[rev-vdW-DF2] decomposition of chemisorbed or physisorbed CH2CCHC(CH2)O to surface-bound CH2C(O)CHCCH and H on Al/Ru-terminated RuAl(110) (remark: this method missed its lab check): Ea from the adsorbed reactant = 0.19 eV
[GGA-PBEsol] isolated Mo(ads) at step B (triangular microfacet) of Mg(0001) (remark: the adatom is metastable, as it's lower once it enters or rearranges the surface; functionals disagree on its spin): E(step foot) − E(terrace) = -1.072 eV
[transition-state theory on ωB97M-V//r²SCAN+rVV10 with a CCSD(T) cluster correction] Ge(001)-2x1:H, reaction GeH4(g) + H* → GeH3* + H2(g) (exchange with a surface group; the molecule's Ge atom gives one of its own H atoms to the leaving group, and takes the surface's) at a surface Sn atom next to Ge, surface cell area 2.56 nm² (remark: not checked against measurements): log rate (base 10, s⁻¹ per free site) with the gas at 1 Torr as the initial state, at 300 °C = -12.4, log rate (base 10, s⁻¹ per free site) with the gas at 1 Torr as the initial state, at 400 °C = -9.8, log rate (base 10, s⁻¹ per free site) with the gas at 1 Torr as the initial state, at 500 °C = -7.9, log10 of the rate coefficient in s⁻¹ for crossing the barrier out of the adsorbed state at 300 °C = -5.3, log10 of the rate coefficient in s⁻¹ for crossing the barrier out of the adsorbed state at 400 °C = -2.5, log10 of the rate coefficient in s⁻¹ for crossing the barrier out of the adsorbed state at 500 °C = -0.4
[r²SCAN on HSE06 geometries] monoclinic HfO2, C_O-Ca_Hf complex, charge -1, spin 1/2, on the O site with 3 Hf at a mean 2.08 Å, about C1 symmetry, nucleus: O with 3 Hf at 2.04 to 2.14 Å, 2.72 Å from the atom with the most spin (remark: in a test radical the isotropic part was over 25% off the all-electron value): isotropic hyperfine parameter a for ¹⁷O = -12.0 MHz, ¹⁷O dipolar hyperfine coupling T (A∥ = a_iso + 2T) = -4.46 MHz
[r²SCAN] a-Ga2O3, 12 O atoms (those within 4 Å of the defect) at an O vacancy (charge +2; the missing O was bonded to 2 Ga; nearest metals Ga at 2.5 Å, Ga at 2.9 Å, Ga at 3.2 Å, Ga at 3.4 Å and Ga at 3.6 Å) (remark: not checked against measurements; a learned potential made the glass; includes a lasting rearrangement of the glass; without the cell's charged background, about 0.2 eV higher per unit of positive charge): initial-state ⟨EB(defect) − EB(no defect)⟩ for the O 1s level of the same atoms = 0.08 eV
[ωB97M-V/C-PCM//B3LYP-D4] the aqueous cleavage of the Sn-N bond of SnF3-NHSn(OH)3 (a cluster model of the oxidised surface of a nitride of Sn) by H3PO4, 3 further explicit waters, etchant at 1 mol/L, a path on which the metal first binds the new group (remark: this method missed its lab check; the metal has fewer neighbors than in many solids, so may react far more easily than its film; the metal may hold too few waters; ωB97M-V's barriers on metals are below measured ones; forms with a further bridge, which can be much lower, were left out): effective activation Gibbs energy at 25 °C (maximum rise above the lowest preceding minimum, reactants included) = 80.8 kJ/mol, base-10 logarithm of the per-bond Eyring rate in s⁻¹ at 25 °C and an etchant concentration of 1 mol L⁻¹ = -1.4
[r²SCAN+rVV10] EtSH adsorbed on bare tetragonal SrTiO3(001), SrO-ended, molecular adsorbate, areal density 0.83 nm⁻² (remark: the real surface's reconstruction is left out; at best metastable, as a reacted form is lower in r2SCAN+rVV10): net atoms-in-molecules (Bader) charge on the adsorbate = -0.05 e, VL shift upon adsorption = -0.24 eV
[HSE] cubic Mg3CdTe4 in P-43m, Si_Cd defect, atomically ordered alloy (remark: a charge may not be stable): lowest stable charge state = -1 e
[transition-state theory on r²SCAN+rVV10] As2Se3 (amorphous), one CH4 molecule, at the migration bottleneck of one glass model, centred 2.43 Å from the nearest atom before gas insertion, tightest contact 2.44 Å from guest H to host Se (remark: not checked against measurements; a learned potential made the glass; a lower path may be missing; uncertain by an order of magnitude or more; a real film may be far more permeable): log₁₀ gas permeability in mol·m/(m²·s·Pa), that cell, dilute limit, 25 °C = -29.1, log₁₀ gas permeability in mol·m/(m²·s·Pa), that cell, dilute limit, 200 °C = -23.8, log₁₀ gas permeability in mol·m/(m²·s·Pa), that cell, dilute limit, 400 °C = -21.1
[r²SCAN] Te-doped AlSb (F-43m, 6.25% of Sb sites substituted, 1.1×10²¹ cm⁻³), ordered array of charge-neutral dopants, undoped lattice constants from r2SCAN+rVV10 (remark: not checked against measurements): Δ_SOC(EF − EC) for the undoped host with rigid bands at the same electron concentration n = -0.001 eV
[PBEsol on HSE06 geometries] wurtzite GaN in P6_3mc, Au_Ga defect, charge +1, spin 3/2, about C3v symmetry, nucleus: Au with 4 N at 2.12 Å, part of the defect and with the most spin (remark: transition-metal guests' couplings missed their lab check; the orbital term is left out, and may be large): ¹⁹⁷Au Fermi contact term a_iso = -63.3 MHz, dipolar part T of the ¹⁹⁷Au hyperfine coupling (A∥ = a_iso + 2T) = 0.49 MHz
[r²SCAN] orthorhombic ZrSi2 in Cmcm, Al hopping between interstitial positions, lattice parameters ordered b > a > c: Bader charge on Al at the saddle point = 1.56 e, transition-state aluminum magnetic moment = 0 μ_B, saddle-point relaxation volume = 20.1 Å3, nearest aluminum-silicon distance at the transition state = 2.31 Å, nearest aluminum-zirconium distance at the transition state = 2.73 Å
[r²SCAN] Ti vacancy on Si/Ti-terminated C54 TiSi2(100), no reconstruction, a < b < c axis convention (remark: this method missed its lab check on pure metals' adatoms; a lower path may exist; may depend on the cell's size; may not be converged with the cell's size; this ideal face wouldn't be stable in equilibrium): Em∥, migration barrier in the [0-11] direction = 0.83 eV, transition-state energy above the lowest-lying metastable state on the migration path along [0-11] = 0.67 eV
[GGA-PBEsol] P substituted for Ni at the Ta-terminated WC-type TaN(0001) // Pnma NiSi(010) coincidence interface, interfacial solute density of one atom per 1.42 nm², 5:19 surface cells in coincidence at 7.4°, TaN side strained by 3.5% and -3% (remark: not checked against measurements; an idealized interface, with no sites tried inside the TaN): segregation energy at the most stable site, relative to a substitutional site in bulk NiSi (negative = favorable segregation) = -2.61 eV
[r²SCAN with semicore states] a-InGaO (In:Ga = 1:1), O atom (bonded to 1 In and 2 Ga at 1.82 to 2.08 Å), sample 8, generated by quenching, no defect introduced (remark: such values missed their lab check; a learned potential made the glass): oxygen-17 quadrupolar coupling C_Q = 5.01 MHz
[r²SCAN-D4//ωB97X-D3(BJ)] gas-phase oxidative addition Ir(hfac)(CO) + N2H4 → Ir(hfac)(NH2)2(CO), hfac: hexafluoroacetylacetonate (remark: the same calculation in ωB97M-V missed its lab check on activation energies; spin-contaminated): enthalpy of the singlet transition state relative to the separated reactants at 298 K = -56.5 kJ/mol
[HSE06 on r²SCAN geometries] cubic InSb in F-43m, shear plane (111), shear direction [-1-12], remaining stresses zero (remark: on a coarse k-mesh that may miss the band edges): band gap at the r2SCAN maximum stress = 0.00 eV
[PBEsol on rescaled r²SCAN geometries] cubic AuAl2 in Fm-3m, freestanding 1.04-nm-thick (111)-oriented thin film, atomic layers: 9, termination: Al on Au (both faces), unrelaxed first interlayer spacing: 0.87 Å, temperature: 300 K, current direction: [10-1] (remark: not checked against measurements): Sharvin conductance per unit width with EF shifted by -0.2 eV = 9.81 G₀/nm, Sharvin conductance per unit width with EF shifted by -0.1 eV = 8.97 G₀/nm, Sharvin conductance per unit width with EF shifted by +0.1 eV = 9.21 G₀/nm, Sharvin conductance per unit width with EF shifted by +0.2 eV = 7.74 G₀/nm
[ωB97X-D3(BJ)] product complex of the gas-phase silylation Ti(N(CH3)2)2Cl2 + Si2H6 → Ti(N(CH3)2)(SiH3)Cl2 + SiH3N(CH3)2, S = 0: Si–N separation for the bond created by the reaction = 1.78 Å, Si–N Mayer BO (bond made in the reaction) = 0.85
[r²SCAN+rVV10//rev-vdW-DF2] the reaction NiCp2* → Ni(cyclo[CCHCHCHCH])(Cp)* + H* on Ni/Si-terminated NiSi(111) precovered with 5.2 Cl per nm², 1.54 nm² cell (remark: the same calculation in rev-vdW-DF2 missed its lab check on clean surfaces' barriers; the layer rearranges into a higher form than its reference, and a lower one may exist; the search may have missed a lower arrangement of the layer): Ea from the adsorbed reactant = 1.15 eV, ΔΔE_TS (covered − clean, each vs. gas phase) = 0.98 eV
[B3LYP-D4/C-PCM] first TS on the Ti–O cleavage pathway for Cl⁻ attack on the TiO2 model cluster Ti(OH)3-OTi(OH)3 in aqueous solution, 3 further explicit waters, etchant at 1 mol/L, a path on which the metal first binds the new group; at this point: Ti-Cl forms: modulus of the imaginary frequency ωi = 76 cm⁻¹
[r²SCAN] Ni3Al in Pm-3m, N trapped at a vacancy of Al, N next to 5 Ni, one Ni atom moved from its own site to a site of Al, including the vacancy's formation, N taken from NH3 with release of H2, removed Al referred to the pure element (remark: not checked against measurements; run without spin, though r2SCAN would give the crystal moments): solution energy without ZPE correction = 4.19 eV, solution energy E_sol including zero-point energy = 3.79 eV
[r²SCAN] cubic Ge in Fd-3m, B_Ge at the 90° Shockley partial, Burgers vector 1/6⟨112⟩, line along ⟨110⟩, glide plane (111), core structure: glide set, with the single-period reconstruction, one defect per 16.1 Å of line (remark: this method missed its lab check in Si): defect–dislocation binding energy for q = -1, positive for attraction = 0.40 eV
[HSE06 ΔSCF on r²SCAN+rVV10 geometries] a-InGaZnO4 (6.9 OH/nm²), F atom (in F4W; bonded to W) of the adsorbed product of the step O-H* + O-WF5* → (O)2WF4* + HF (earlier: WF6 binds at O-H and loses F as HF), adsorbed at a surface density of 0.86 × 10¹⁴ per cm² (remark: not checked against measurements; one small patch, and a learned potential made the glass; the surface is metastable, as it has a lower form; the product may have lower forms; less sure, as electrons probably drifted into a level that the hole pulls down): EB(F 1s) − EB(F 1s, F bonded to W in WF6 gas) = -2.77 eV
[r²SCAN] Si0.5Ge0.5(100)-(2×1), with one H on each dimer atom, recoil ejection of SiH from the surface, kick along the outward normal to the group SiH as a whole, which has 2 Si-Ge and 1 Si-Si bonds to the surface and whose Si lies 1.50 Å below the highest atom, 1.22 nm² cell at 0 K: mean d_Si-Ge to the surface prior to the kick = 2.42 Å, length of its Si-Si bond to the surface (before the kick) = 2.35 Å, initial Si-H bond length within the group = 1.49 Å, net Bader charge on the group before the kick = 0.20 e
[r²SCAN+rVV10] Si(110) covered with hydrogen except at the reacting site, band of the bend of SiH bonded to three Si (8 modes per cell) at the reacting site after the step SiCl4(g) → SiCl3* + Cl* (at two bonded surface atoms (bare Si and bare Si)), 1.3 nm² supercell (remark: the product may have lower forms): intensity-weighted average harmonic wavenumber = 632 cm⁻¹, harmonic vibrational frequency upon H-to-D isotopic substitution = 468 cm⁻¹
[rev-vdW-DF2//r²SCAN+rVV10] HfF4 (bulk) in C2/c, etch reaction HfF4(s) + 3 H2O(g) → HfF(OH)3(g) + 3 HF(g) (remark: only r2SCAN+rVV10 has a lab check's verdict): overall ΔE per removed atom = 3.54 eV
[HSE06 ΔSCF on r²SCAN+rVV10 geometries] bare (111) face of Cu2O, surface Cu atom (bonded to O, and to C of the adsorbate; 0.6 Å below the adsorbate-free surface's top heavy atom) beside reacted Hf(MeCp)2Me(OMe) (split into C13H17HfO (on O) and CH3 (on Cu)), adsorbed at a surface density of 0.81 × 10¹⁴ per cm² (remark: its lab check passed, but had no case like this; another termination may be more stable; the surface is metastable, as it has a lower form; includes a rearrangement of the slab; other products may be lower; less sure for a transition metal in a compound): Cu 2p3/2 relative binding energy (substrate line set to zero) = -0.04 eV
[r²SCAN] Be at the Σ5 (310)[001] symmetric tilt grain boundary in fcc Cu, substituting on the most compressed Cu site, one solute atom per 0.81 nm² (remark: this method missed its lab check): solute segregation energy, referenced to a substitutional site in bulk Cu (negative values favour segregation) = -0.24 eV
[r²SCAN] monoclinic Al7BN8 in Cm, Mn_i defect, atomically ordered alloy: manganese Bader net charge at a total defect charge of +4 = 1.56 e, manganese Bader net charge at a total defect charge of +3 = 1.42 e, manganese Bader net charge at a total defect charge of +2 = 1.20 e, manganese Bader net charge at a total defect charge of +1 = 0.95 e, manganese Bader net charge at a total defect charge of -1 = 0.76 e
[r²SCAN molecular dynamics] fluorinated In2O3(111) (bixbyite) with 3.4 μ-F per nm², recoil ejection of F from the surface, one run with a 6.572 eV kick on the outermost F, 2-fold F-In bonded to the surface, 25° from the outward normal at a random open azimuth, 1.78 nm² surface cell at 0 K: net potential-energy increase ΔEp after 7.82 fs = 0.64 eV, net potential-energy increase ΔEp after 15.06 fs = 1.66 eV, net potential-energy increase ΔEp after 24.56 fs = 2.74 eV, net potential-energy increase ΔEp after 35.47 fs = 3.50 eV, net potential-energy increase ΔEp after 49.54 fs = 3.93 eV, net potential-energy increase ΔEp after 64.84 fs = 4.08 eV
[one-shot HSE06 on r²SCAN+rVV10 orbitals and geometries] a free-standing (001) film of 6 cation layers cut from monoclinic (P21/c) ZrO2, 2×1 cell, bare, doped with 2 Lu for Zr and 1 O vacancy per 54 Å² cell, dopants in the outermost cation layer (remark: not checked against measurements; the k-mesh can miss a band edge; 4f levels left out): depth of the valence band maximum below the vacuum level of the face near the dopants = 7.64 eV, ionisation potential of the surface furthest from the dopants = 8.52 eV, electron affinity (E_vac − EC), near-dopant face = 2.48 eV, surface electron affinity on the side of the slab furthest from the dopant atoms = 3.36 eV, theoretical bandgap energy (counting any surface states) = 5.16 eV